First-principles data

- RbGeCl3 (P21/m), (100) surface, 21.9 Å film: HSE06@PBE ionisation energy 6.43 eV
- beta-Si3N4 (P63/m), S substituting for N (site 1 of 2), 1 in 16: DFT-PBE theoretical widest DOS gap near the Fermi level EF 3.332 eV, theoretical HOMO-LUMO gap 0.000 eV [measured: undoped Si3N4 (amorphous): band gap 5.0 eV (stoichiometric)]
- W2Mo (P-3m1), neutral Mo-on-W antisite, 27-atom cell: DFT-PBE average outward relaxation of the first-neighbor shell around the defect -0.002 Å, displacement d_max of the most displaced host atom 0.003 Å
- wurtzite-derived zinc silicon nitride (100), 7.9 Å thick film: HSE06@PBE theoretical direct band gap 3.457 eV
- Li4Ga4Al2SnGe (Cm): PET-OMat-S (machine-learned potential) bulk modulus 44 GPa
- PbSnSe2 (R-3m): DFT-PBE (remark: doubtful: it includes the strain energy of another functional's geometry) ΔEf -0.48 eV/atom
- ordered AlAs0.5Sb0.5 (R3m), neutral aluminum vacancy defect (VAl) (next to 3 As and 1 Sb), biaxial ε∥ = +1.5% in (0001) ({111} in cubic indices), 52 atoms/cell, μi from the pure elements: PET-OMAD-S (machine-learned potential) E_f 2.86 eV
- SnGeSi2O8 (P1): DFT-r2SCAN mixing enthalpy with respect to C2 GeSiO4 and C2 SnSiO4 -5.840 meV atom⁻¹